DFT results

DFT-r2SCAN gives ZnScAlO4 (Imma) (at 600 K) a lattice thermal conductivity of 7.0 W/m-K, a lattice thermal conductivity κ$_{l}$ in the absence of isotopic disorder of 7.0 W/m-K, a lattice thermal conductivity at a grain size of 100 nm of 4.9 W/m-K, a lattice thermal diffusivity (D$_{lat}$) of 2.0 mm²/s, an isochoric heat capacity per unit volume of 3.57 MJ/(m³ K) and a C$_{v}$-weighted anharmonic phonon linewidth as % of frequency of 3.9.
DFT-r2SCAN gives AgPdO(PO4) (P-1) (at 300 K) a κ$_{L}$ along a of 2.4 W/m-K, a κ$_{L}$ along b of 1.6 W/m-K and a lattice thermal conductivity along [001] of 2.1 W/m-K.
DFT-r2SCAN gives Ba$_{2}$ZnSe$_{2}$F$_{2}$ (P$\bar{4}$m2, #115) (for T = 300 K) a κ$_{L}$ along a of 4.1 W/m-K, a κ$_{L}$ along b of 4.1 W/m-K and a lattice thermal conductivity along [001] of 2.4 W/m-K.
DFT-r2SCAN predicts that La$_{2}$MgO$_{2}$Se$_{2}$ (P$\bar{4}$m2, #115) (for T = 300 K) has a κ$_{L}$ along a of 9.1 W/m-K, a κ$_{L}$ along b of 9.1 W/m-K and a lattice thermal conductivity along [001] of 2.7 W/m-K.
DFT-r2SCAN gives AgRhSnS$_{4}$ (Imma, #74) (for T = 600 K) a κ$_{L}$ along a of 2.3 W/m-K, a κ$_{L}$ along b of 2.2 W/m-K and a lattice thermal conductivity along [001] of 2.0 W/m-K.
DFT-r2SCAN predicts that AgSeO₄ (C2/c, #15) (at 300 kelvin) has a lattice thermal conductivity of 2.8 W/m-K, a lattice thermal conductivity κ$_{l}$ in the absence of isotopic disorder of 2.9 W/m-K, a lattice thermal conductivity at a grain size of 100 nm of 2.2 W/m-K, a lattice thermal diffusivity (D$_{lat}$) of 1.4 mm²/s, an isochoric heat capacity per unit volume of 2.01 MJ/(m³ K) and a C$_{v}$-weighted anharmonic phonon linewidth as % of frequency of 3.7.
r2SCAN+rVV10 gives TiP$_{2}$Se$_{6}$ (R3, #146) (for T = 300 K) a κ$_{L}$ along a of 5.2 W/m-K, a κ$_{L}$ along b of 5.2 W/m-K and a lattice thermal conductivity along [001] of 1.1 W/m-K.
DFT-r2SCAN predicts that PdGeF$_{6}$ (R$\bar{3}$, #148) (for T = 600 K) has a κ$_{L}$ along a of 3.2 W/m-K, a κ$_{L}$ along b of 3.2 W/m-K and a lattice thermal conductivity along [001] of 4.1 W/m-K.
DFT-r2SCAN gives Mg6GeO8 (Fm-3m) (at 600 K) a lattice thermal conductivity of 7.1 W/m-K, a lattice thermal conductivity κ$_{l}$ in the absence of isotopic disorder of 7.2 W/m-K, a lattice thermal conductivity at a grain size of 100 nm of 5.5 W/m-K, a lattice thermal diffusivity (D$_{lat}$) of 1.8 mm²/s, an isochoric heat capacity per unit volume of 3.86 MJ/(m³ K) and a C$_{v}$-weighted anharmonic phonon linewidth as % of frequency of 2.7.
DFT-r2SCAN predicts that CaRh$_{2}$O$_{4}$ (Fd$\bar{3}$m, #227) (for T = 300 K) has a lattice thermal conductivity of 20 W/m-K, a lattice thermal conductivity κ$_{l}$ in the absence of isotopic disorder of 21 W/m-K, a lattice thermal conductivity at a grain size of 100 nm of 11 W/m-K, a lattice thermal diffusivity (D$_{lat}$) of 8.1 mm²/s, an isochoric heat capacity per unit volume of 2.51 MJ/(m³ K) and a C$_{v}$-weighted anharmonic phonon linewidth as % of frequency of 0.77.
DFT-r2SCAN predicts that lutetium orthoniobate (LuNbO$_{4}$) (P2/c, #13) (for T = 300 K) has a κ$_{L}$ along a of 6.0 W/m-K, a κ$_{L}$ along b of 4.5 W/m-K and a lattice thermal conductivity along [001] of 6.5 W/m-K.
r2SCAN+rVV10 predicts that K$_{4}$SnTe$_{2}$Se$_{2}$ (Pnma, #62) (for T = 300 K) has a lattice thermal conductivity of 0.38 W/m-K, a lattice thermal conductivity κ$_{l}$ in the absence of isotopic disorder of 0.39 W/m-K, a lattice thermal conductivity at a grain size of 100 nm of 0.34 W/m-K, a lattice thermal diffusivity (D$_{lat}$) of 0.35 mm²/s, an isochoric heat capacity per unit volume of 1.10 MJ/(m³ K) and a C$_{v}$-weighted anharmonic phonon linewidth as % of frequency of 5.5.
DFT-r2SCAN gives AgMnIn$_{4}$S$_{8}$ (R3m, #160) (for T = 300 K) (remark: metallic, and in good metals electrons carry most of the heat; the lattice part leaves out scattering by electrons, so may be too high) a lattice thermal conductivity of 2.3 W/m-K, a lattice thermal conductivity κ$_{l}$ in the absence of isotopic disorder of 2.3 W/m-K, a lattice thermal conductivity at a grain size of 100 nm of 1.4 W/m-K, a lattice thermal diffusivity (D$_{lat}$) of 1.3 mm²/s, an isochoric heat capacity per unit volume of 1.72 MJ/(m³ K) and a C$_{v}$-weighted anharmonic phonon linewidth as % of frequency of 3.4.
DFT-r2SCAN gives Ca3CrN3 (Cmcm) (at 600 K) a lattice thermal conductivity of 4.2 W/m-K, a lattice thermal conductivity κ$_{l}$ in the absence of isotopic disorder of 4.3 W/m-K, a lattice thermal conductivity at a grain size of 100 nm of 3.2 W/m-K, a lattice thermal diffusivity (D$_{lat}$) of 1.7 mm²/s, an isochoric heat capacity per unit volume of 2.53 MJ/(m³ K) and a C$_{v}$-weighted anharmonic phonon linewidth as % of frequency of 3.4.
r2SCAN+rVV10 predicts that CuMnInSe3 (Cm) (at 300 K) has a κ$_{L}$ along a of 4.5 W/m-K, a κ$_{L}$ along b of 5.2 W/m-K and a lattice thermal conductivity along [001] of 4.3 W/m-K.
DFT-r2SCAN gives Sc$_{2}$InIrO$_{8}$ (Cmmm, #65) (for T = 600 K) a lattice thermal conductivity of 4.8 W/m-K, a lattice thermal conductivity κ$_{l}$ in the absence of isotopic disorder of 4.8 W/m-K, a lattice thermal conductivity at a grain size of 100 nm of 3.6 W/m-K, a lattice thermal diffusivity (D$_{lat}$) of 1.5 mm²/s, an isochoric heat capacity per unit volume of 3.19 MJ/(m³ K) and a C$_{v}$-weighted anharmonic phonon linewidth as % of frequency of 4.7.